DFT results

HSE06 run on TaSiC2 [P-4m2, No. 115], in the TiSiC2 lattice finished: density of states within about 0.2 eV of the Fermi energy = 0.398 states/eV per atom, Fermi velocity averaged over the Fermi surface = 4.997 10⁵ m/s
LAK run on MgSc2Ge2 [P4/mbm, No. 127], shear strain of +2.25% between the [001] and [110] directions finished: density of states within about 0.2 eV of the Fermi energy = 0.274 states/eV per atom